Simulation summary

Calculations on Mg₂PbP₂ (magnesium lead phosphide) [P-4m2, #115] with PW91 yield a volume of 22.3 Å³ per atom.

With PBEsol, we obtain for ScInAl₂N₄ (scandium indium aluminum nitride) [P3m1, #156] a lattice constant a of 3.308 Å, a lattice constant c of 10.63 Å, a density of 4.446 g/cm³, a mean distance to the nearest neighbour of 1.965 Å and a shortest distance between two atoms of 1.870 Å.

Calculations on Al₃GaP₄ (aluminum gallium phosphide) [P-43m, #215] with SCAN yield an energy of mixing from GaP and AlP in the F-43m structure of 1.915 meV/atom.

Calculations on a neutral C vacancy defect (site 3 of 3) in Pb₂Si₃C₅ [C2, #5] (30-atom cell, from the pure elements) with PET-MAD-S 1.6 (machine-learned potential) yield a formation energy of 0.41 eV.

Calculations on a N dopant on a C site in Y₃C₂I [P-3m1, #164] (1 in 8) with PBE yield a substitution energy of -2.48 eV.

With LDA, we obtain for C [R-3m, #166] (remark: without LO-TO splitting) a highest zone-center phonon of 1616 cm⁻¹. Measurements on C (diamond, Fd-3m) find a highest zone-centre phonon of 1332 cm⁻¹ (single crystal, Raman).

Calculations on the (010) surface of GeSi2N4 [P21/m] (4.5 Å film) with PET-OMat-S (machine-learned potential) yield a surface energy of 2.50 J/m².

Calculations on the (110) facet of NaCl-type RbBr (12.4 Å film) with r2SCAN yield a surface energy of 0.23 J/m².